Formula	Symmetry	Functional	Mixing enthalpy with respect to Fm-3m PbSe and Fm-3m PbS [meV atom⁻¹]
ordered PbSe₀.₇₅S₀.₂₅	Pm-3m	PET-OMAD-S (machine-learned potential)	8.087